crystal  symmetry  case  theory  median phonon mean free path for heat conduction [nm]  median phonon group velocity (heat-carrying modes) [km/s]  thermal-conductivity-weighted median phonon lifetime [ps]
orthorhombic Tm(SeO3)Cl  Pnma  600 K  DFT (r2SCAN)  8.0  2.2  3.0
La2ThS5  Pnma  at 300 K  DFT (r2SCAN)  45  2.3  16
monoclinic lithium vanadium diphosphate  P2_1  300 K  r2SCAN+U  54  3.6  13
triclinic MnSc2VO6  P1  300 K  r2SCAN+U  49  4.0  10
orthorhombic AlSnO(BO3)  Pnma  600 K  DFT (r2SCAN)  23  3.3  7.2
alpha-indium(III) iodate  -  300 K  DFT (r2SCAN)  11  1.5  7.0
orthorhombic BaSrMnS3  Pnma  300 K  r2SCAN+rVV10  32  2.4  12
monoclinic calcium metagermanate  C2/c  600 K  DFT (r2SCAN)  7.7  3.0  2.4
Heusler Co2MnSn  -  300 K  DFT (r2SCAN)  27  2.5  11
monoclinic Ba2Gd(BO3)2Cl  P2_1/m  300 K  DFT (r2SCAN)  13  2.1  5.1
orthorhombic Ba2ScGaSe5  Cmc2_1  600 K  r2SCAN+rVV10  11  1.7  5.4
tetragonal BaCaSi  P4/nmm  300 K  DFT (r2SCAN)  7.8  2.0  5.6